Crystal, Symmetry, System, Method, Surface energy [J/m2]
Ga2Pd3Mg3, Cmcm, "(001)-oriented surface, 13.1 Å film", r2SCAN, 1.07